Within PBEsol, Si: silicon with 3 B and 1 Ga added, and 3 Si removed, in charge state −1, structure 81f421 is found to have an energy from the start of 0.05 eV. Within DFT-r2SCAN, HfO2: monoclinic HfO2 with 1 F, 3 O and 1 Si added, and 1 Hf removed, in charge state −1, structure a9b1e9 is found to have an energy from the start of 0.23 eV.